When a neutral Si antisite on the N site (next to 3 Si and 1 Zn) in rhombohedral ZnSiN<sub>2</sub> (R3m) (28-atom host supercell) is calculated with GGA-PBEsol, the mean outward shift of the defect site's first shell of neighbours is 0.239 Å and the largest shift of a host atom is 0.380 Å.
We ran GGA-PBE on Si substituting for N (site 2 of 7) in In5GaAlN7 (Cm) (1 in 21) and found that its substitution energy is 3.0 eV.
When a sheet of Mo2SeTe3 (Pm) (1 layer) is calculated with PBE+D3(BJ), the mean distance to the nearest neighbour is 2.659 Å, the height between the outermost atoms is 10.45 Å, the lattice constant a is 3.398 Å and the lattice constant b is 6.222 Å.
We ran HSE06@PBE on a wurtzite GaAs(11-20) slab (4.0 Å thick layer) and found that its computed smallest direct gap is 2.411 eV. Measurements on bulk GaAs (F-43m) find a band gap of 1.42 eV (300 K, bulk).
When a neutral Si interstitial in tetragonal LaPt<sub>2</sub>Si<sub>2</sub> (I4/mmm) (25-atom cell, chemical potentials of the pure elements) is calculated with r2SCAN meta-GGA (remark: doubtful: it includes the strain energy of another functional's geometry), the formation energy is 3.9 eV.
We ran AM05 on a neutral In antisite on the Ga site in monoclinic In<sub>2</sub>GaAlN<sub>4</sub> (Pm) (32-atom cell, chemical potentials of the pure elements) (remark: doubtful: it includes the strain energy of another functional's geometry) and found that its formation energy is 1.4 eV.
When SnGe2Sb6S3Te9 (Cm) is calculated with r2SCAN+rVV10, the lattice constant a is 7.238 Å, the lattice constant b is 12.54 Å and the lattice constant c is 14.00 Å.
We ran DFT-LDA on an orthorhombic ZrVP(001) slab (Pnma) (15.6 Å thick layer) and found that its work function is 3.6 eV.